HSEsol run on GaLuO₃ (R3̄) finished: calculated VBM–CBM gap = 5.5 eV
PW91 run on Sc2AlBi3 (P-6m2) finished: density of states N(E) averaged over approximately EF ± 0.2 eV = 0.357 states/eV per atom
DFT (LDA) run on Ba₂SnTiO₆ (Fm3̄m) (remark: doubtful: it includes the strain energy of another functional's geometry) finished: ΔE relative to P4/mmm = -14.29 meV atom⁻¹
MACE-MPA-0 (machine-learned potential) run on Cu₂CdZnO₄ (Pm) finished: compression modulus = 108 GPa
DFT (PBEsol) run on RuMoN2 (R-3m) (remark: doubtful: it includes the strain energy of another functional's geometry) finished: formation energy from the elements = 0.2 eV atom⁻¹
DFT (PBE) run on Bi2Sb4Te9, sheet, +1% biaxial strain in its plane finished: mean NN distance = 3.063 Å, z_max − z_min of the atomic positions = 7.456 Å, minimum distance from Bi to its nearest neighbors = 3.097 Å, maximum distance from Bi to its first-shell neighbors = 3.267 Å
DFT (PBE) run on Mn (elemental manganese) (Fm3̄m) (remark: doubtful) finished: compression modulus = 285 GPa [expt.: Mn (I-43m): bulk modulus 118 GPa (293 K)]
DFT (PBEsol) run on CdZn₃O₄ (Pm), -1% uniaxial strain along [010] finished: maximum distance from Cd to its first-shell neighbors = 2.201 Å, average Poisson strain = 0.357 %
DFT (PBEsol) run on MgZnSn2O6 (R3), at 2 GPa finished: electron effective mass = 0.24 m_e
optB88-vdW run on PdS₂ (palladium disulfide) (Pbca), +0.8% biaxial strain in the (010) plane finished: density of states N(E) averaged over approximately EF ± 0.4 eV = 0.193 states/eV per atom
CHGNet 0.3.0 (machine-learned potential) run on Na₂CoFeF₆ (C2/m) (remark: without LO-TO splitting) finished: ω_max(Γ) = 397 1/cm
PBE+D3(BJ) run on TiPt₃SSe₇ (Pm) finished: V/N = 20 Å3/atom